First-principles data

Within r2SCAN, a neutral Hf vacancy in HfMoCr4 (space group F-43m) (24-atom cell) is found to have a mean outward shift of the defect site's first shell of neighbours of -0.063 Å and a largest shift of a host atom of 0.089 Å. In1 Mg3 O1 (space group Pm-3m) was studied in r2SCAN, where its Poisson's ratio (Hill average) equals 0.284, its longitudinal speed of sound in a polycrystal equals 5.471 km/s, its transverse speed of sound in a polycrystal equals 3.006 km/s and its elastic Debye temperature equals 392.7 K. The (100) face of Ba1 Cu2 Ga1 S4 (space group I-42m) (6.3 Å thick) was studied in r²SCAN+D3(BJ)-ATM+SOC, where its density of states within about 0.2 eV of the Fermi level equals 0.770 states/eV per atom. Within HSE06+BSE, the (11-20) face of Hg1 S1 Sn1 (space group P3m1) (3.9 Å thick) is found to have a binding energy of the lowest direct exciton of 0.675 eV and an energy of the lowest bright exciton of 1.264 eV. Co4 Mn2 Ni8 Pd1 Pt1 (space group I-42m) was studied in PET-OMat-S (machine-learned potential), where its volume equals 11.6 Å³/atom. Within SG4, Ge2 Pd1 Zr2 (space group C2/m) is found to have a density of states within about 0.4 eV of the Fermi level of 0.493 states/eV per atom. The (001) face of Ir1 Ni1 O4 (space group P2/c) (5.0 Å thick) was studied in HSE06 (remark: doubtful), where its electron affinity equals 5.77 eV. NbMo3Se7Te (space group P1) was studied in r²SCAN+D3(BJ)-ATM, where its density of states within about 0.4 eV of the Fermi level equals 0.354 states/eV per atom. Within PBEsol+DMFT, Cu2 Se4 Si1 (space group I-42m) is found to have a largest lasting moment of a d shell in the paramagnet of 0.023 μB and a largest instantaneous moment of a d shell of 0.435 μB. Within PBEsol, Zn on the Pd site (ZnPd) in Ag1 Pd2 Sc2 (space group P4/mbm) (site fraction 1/12) is found to have a substitution energy of 0.98 eV. Within PBEsol, the (100) surface of NpOSe (space group P4/nmm) (7.6 Å film) is found to have a mean distance to the nearest neighbour of 2.382 Å, a distance between the film's outermost nuclei of 6.590 Å and a shortest distance between two atoms of 2.065 Å. Within HSE06, the (110) face of Ag1 Au1 La2 Mg4 (space group Amm2) (6.0 Å thick) is found to have a work function of 3.46 eV. A neutral Y vacancy in Y2Rh3Au (space group R-3m) (24-atom cell, from the pure elements) was studied in PET-OMAD-S (machine-learned potential), where its formation energy equals 2.45 eV. Neutral interstitial As (As_{i}) in Al3 As1 In1 P3 (space group Pmm2) (simulation box of 32 atoms) was studied in OFR2, where its calculated widest gap near the Fermi level equals 0.481 eV and its calculated gap between filled and empty levels equals 0.000 eV. HfB12 (space group Fm-3m) was studied in PBEsol, where its formation energy equals -0.19 eV/atom. Within r²SCAN+D3(BJ), a two-dimensional (2D) nanosheet of Ge1 Te6 Ti1 (space group C2/m) (1-layer-thick film) is found to have a mean distance to the nearest neighbour of 2.782 Å, a height between the outermost atoms of 4.582 Å, a lattice constant a of 3.917 Å and a lattice constant b of 17.65 Å.